Computed values

Formula	Symmetry	Functional	Result
RbGdP4O12	P21/c	DFT (r2SCAN)	elastic stiffness constant C46 -16.1 GPa
Ti3Pt4Zn2	C2/m	DFT (r2SCAN)	bare plasma frequency ωpl 2.94 eV; RMS Fermi velocity 2.68 ×10⁵ m/s; electrical resistivity times electron MFP 16.2 ×10⁻¹⁶ Ω m²; ħω_p,min 2.51 eV; largest principal value of ωp 3.16 eV; resistivity × MFP along the best axis 13.4 ×10⁻¹⁶ Ω m²
BaSr2Ga4	Immm	DFT (r2SCAN)	hyperbolic window width 0.00 eV; mean interband ε″ (800–2500 nm) 19
BiAlTaO6	P312	DFT (r2SCAN)	CIE 1976 lightness 51; CIELAB a* 0.00; b* 0.00; C* (CIELAB color) 0.00
KNa2ZnF6	P21/c	DFT (r2SCAN)	mean Bader charge on potassium atoms 0.90 e; mean Bader charge on sodium atoms 0.91 e; mean Bader charge on zinc atoms 1.73 e; mean Bader charge on fluorine atoms -0.74 e
LaIO5	C2/c	DFT (r2SCAN)	energy above the convex hull 61 meV per atom; E_coh 4.33 eV/atom; mass per unit volume 5.36 g/cc; formation energy with SOC -1.546 eV/atom
Cs2BaNp2O7	I4/mmm	hybrid DFT (HSE06)	calculated smallest direct gap 3.15 eV
CrMn2GaC	P4/mmm	DFT (r2SCAN)	number of electrons in occupied 3d states per Cr atom 5.2; occupied Cr 3d band centre relative to EF -1.93 eV; number of electrons in occupied 3d states per Mn atom 5.5; occupied Mn 3d band centre relative to EF -2.80 eV; number of electrons in occupied 4s states per Ga atom 1.3; occupied Ga 4s band centre relative to EF -7.20 eV
K3Li2F6	Fmmm	DFT (r2SCAN)	main component Vzz of the EFG tensor at Li 0.02 ×10²¹ V/m²
CoAuSe2	P21/m	DFT (r2SCAN)	main component Vzz of the EFG tensor at Co 4.22 ×10²¹ V/m²; quadrupole asymmetry parameter for cobalt 0.01; Co NQCC (absolute value) 42.9 MHz; Co NQR frequency ν_NQR (highest line) 9.18 MHz
ZnIn5Te8	C2	r2SCAN+rVV10	elastic stiffness constant C11 33.1 GPa; elastic stiffness constant C12 21.4 GPa; elastic stiffness constant C13 10.8 GPa; elastic stiffness constant C22 34.1 GPa; elastic stiffness constant C23 19.3 GPa; elastic stiffness constant C33 33.0 GPa
C12H16NiO2S8	P-1	r2SCAN+rVV10	elastic stiffness constant C11 21.9 GPa; elastic stiffness constant C12 5.2 GPa; elastic stiffness constant C13 9.9 GPa; elastic stiffness constant C22 21.8 GPa; elastic stiffness constant C23 11.2 GPa; elastic stiffness constant C33 20.1 GPa
TiNiZn2	I4/mmm	DFT (r2SCAN)	resistivity–mean free path product along the worst axis 20.2 ×10⁻¹⁶ Ω m²
Zr5CAs3	P63/mcm	DFT (r2SCAN)	unscreened Drude plasma frequency ħω_p 2.51 eV; minimum unscreened plasma energy over polarizations 2.01 eV; lowest plasmon energy ħω_pl 19.20 eV; solar energy absorption of an opaque layer 44 %; daylight transmittance of a 10 nm film 24 %; hyperbolic window width 0.00 eV
YPd7Ge2	I4/mmm	DFT (r2SCAN)	E_form -0.65 eV/atom
Zr3Si	I4/mmm	DFT (r2SCAN)	Re(ε) at 633 nm -2.2; Im(ε) at 633 nm 22
K3Na3HgF8	R-3m	DFT (r2SCAN)	energy above the convex hull 44 meV per atom; E_coh 3.54 eV/atom; mass per unit volume 3.63 g/cc; formation energy with SOC -2.648 eV/atom
Pd5AuSn4	Immm	DFT (r2SCAN)	resistivity–mean free path product along the worst axis 20.4 ×10⁻¹⁶ Ω m²
NaCuInCl6	C2	hybrid DFT (HSE06)	maximum absolute local magnetic moment on Cu (atomic-sphere integration) 0.69 μB
Cu2FeAsO6	P1	hybrid DFT (HSE06)	calculated band gap Eg 2.72 eV
BaPd3Sb	Imma	DFT (r2SCAN)	ε2^inter(3 eV) 9.1; ε2^inter(5 eV) 4.4
Cs2TlScBr6	R-3	r2SCAN+rVV10	hole effective mass in the ab plane 1.5 mₑ; c-axis hole effective mass 1.4 mₑ
Sr2NpMoO6	P21/c	r2SCAN+U	Mo–O nearest-neighbor distance 2.12 Å; Np–O nearest-neighbor distance 2.14 Å; Sr–O nearest-neighbor distance 2.51 Å
EuP6N12H4	Fmm2	DFT (r2SCAN)	elastic stiffness constant C44 49.1 GPa; elastic stiffness constant C55 91.2 GPa; elastic stiffness constant C66 52.0 GPa
defect chalcopyrite HgAl2Se4	-	DFT (r2SCAN)	mean Hg Bader volume 26.1 Å^3; mean Al Bader volume 6.4 Å^3; mean Se Bader volume 36.0 Å^3
LaEuCoH6	F-43m	DFT (r2SCAN)	PDOS(EF) of lanthanum 5d orbitals per eV per atom of La 0.032; PDOS(EF) of lanthanum 4f orbitals per eV per atom of La 0.006; PDOS(EF) of europium 5d orbitals per eV per atom of Eu 0.027; PDOS(EF) of europium 4f orbitals per eV per atom of Eu 0.048; PDOS(EF) of cobalt 3d orbitals per eV per atom of Co 0.012; PDOS(EF) of hydrogen 1s orbitals per eV per atom of H 0.002
YV2Al20	Fd-3m	DFT (r2SCAN)	G 63.4 GPa; tensile modulus 157 GPa; Poisson's ratio σ 0.24; mass per unit volume 3.25 g/cc; bulk modulus (K) 101 GPa; AU 0.06
PaTiO4Cl	C2/m	DFT (r2SCAN)	calculated min. direct gap (incl. SOC) 2.90 eV
Mg2Ni2RuZn5	P4/mbm	DFT (r2SCAN)	Ni–Zn nearest-neighbor distance 2.39 Å; Mg–Ni nearest-neighbor distance 2.49 Å; Ru–Zn nearest-neighbor distance 2.66 Å
K2ZnSe2	Ibam	r2SCAN+rVV10	energy separation between the two highest valence bands 0.00 eV
Hf4MoGe3	I4/mcm	DFT (r2SCAN)	mean interband ε″ (800–2500 nm) 37
monoclinic Mo9O26	P2/c	r2SCAN+U	total magnetic moment per atom 0.00 Bohr magnetons per atom